DFT results

Al2 Au7 Li1 (I4/mmm) | r²SCAN | density: 13.56 g/cm³ | energy above competing phases: 7 meV/atom | cohesive energy: 3.59 eV/atom | states at Fermi level: 0.27 per eV per atom
In1 La2 O2 (I4/mmm) | r²SCAN | magnetic moment: 0.00 μB per atom
Gd2CuO4 (I4/mmm) | r²SCAN | shear modulus: 69 GPa | Young's modulus: 181 GPa
trirutile Ta$_2$VO$_6$ | r²SCAN | density: 8.15 g/cm³ | energy above competing phases: -46 meV/atom | cohesive energy: 7.15 eV/atom
N3 O1 Ti3 (I$\bar{4}$3m) | PBEsol+DMFT at 600 K, paramagnetic | mass enhancement by DMFT: 1.12 | electronic heat capacity coefficient γ by DMFT, per formula unit: 4.4 mJ/(mol K²) | instantaneous local moment by DMFT: 1.322 μB | lasting local moment by DMFT: 0.05 μB | paramagnet's gap by DMFT: 0.0 eV
S7 Se1 (P1) | r2SCAN+rVV10 | magnetic moment: 0.00 μB per atom
Sc5Co (Cmcm) | r²SCAN | magnetic moment: 0.35 μB per atom
HfSi2O6 (C2/c) | r²SCAN | formation energy: -3.26 eV per atom